Computed values

When CuMg$_9$O$_{10}$ (C2/m) is calculated with r²SCAN+U, the E$_f$ is -2.8 eV/atom. When NaGeB6 (Cmcm) is calculated with r2SCAN, the E$_f$ is 0.0 eV/atom. We ran PBEsol on Nb3W (Fm-3m) and found that its E$_f$ is 0.0 eV/atom. When SiO(SO$_3$) (Pna2$_1$) is calculated with r²SCAN+rVV10, the E$_f$ is -2.0 eV/atom. We ran HSE06 on magnesium dimolybdate (P2$_1$/c) and found that its E$_f$ is -2.2 eV/atom. We ran r²SCAN+rVV10 on OsInGa2 (P-421m) and found that its E$_f$ is -0.2 eV/atom. We ran r2SCAN on LiSc$_2$InS$_4$ (R-3m) and found that its E$_f$ is -1.8 eV/atom. We ran r2SCAN on Zr$_2$S (P6$_3$/mmc) and found that its E$_f$ is -1.2 eV/atom. We ran r2SCAN on CsKrF$_3$ (Cmmm) and found that its E$_f$ is -1.2 eV/atom. When rock-salt yttrium arsenide (Fm-3m) (spin-restricted) is calculated with r2SCAN, the E$_f$ is -1.8 eV/atom. Experiment gives YAs (NaCl structure, Fm-3m) a formation enthalpy of -77.4 kcal/mol, or -1.68 eV/atom. We ran HSE06 on silicon carbide (P-3m1) and found that its E$_f$ is -0.1 eV/atom. When SiC (3C, F-43m) is measured, the formation enthalpy is -62.7 kJ/mol, or -0.325 eV/atom (298 K). We ran r²SCAN+U on Mn$_6$Ti$_5$Ge$_7$O$_{30}$ (P-1) and found that its E$_f$ is -2.4 eV/atom. When Ni3CuP8 (C2/m) is calculated with r2SCAN, the E$_f$ is -0.3 eV/atom. We ran HSE06 on monoclinic barium carbonate and found that its E$_f$ is -2.4 eV/atom. In experiments on BaCO3 (Pnma), the formation enthalpy is -1218.8 kJ/mol (298 K). When GdYAl$_2$O$_6$ (Pmn2$_1$) is calculated with r2SCAN, the E$_f$ is -3.6 eV/atom. When Bi$_2$SnS$_4$ (Pnma) is calculated with r2SCAN, the E$_f$ is -0.4 eV/atom. When Ti3Ta5 (P-4m2) is calculated with r2SCAN, the E$_f$ is 0.1 eV/atom. When Fe3Ni (P4/mmm) is calculated with r2SCAN, the E$_f$ is 0.0 eV/atom. When V2Mo2O11 (R-3m) is calculated with r²SCAN+rVV10, the E$_f$ is -2.2 eV/atom. When NbMoO$_4$ (P2$_1$2$_1$2) is calculated with r²SCAN+U, the E$_f$ is -2.5 eV/atom. We ran r2SCAN on KLiO2 (P63/mmc) and found that its E$_f$ is -1.3 eV/atom. When Mg$_4$BeB$_7$ (P-6m2) is calculated with r2SCAN, the E$_f$ is 0.0 eV/atom. When Lu$_3$HfCu$_4$Sn$_4$ (P-43m) is calculated with r2SCAN, the E$_f$ is -0.5 eV/atom. We ran r2SCAN on Ta$_3$Nb$_3$Ga$_2$ (R32) and found that its E$_f$ is -0.2 eV/atom.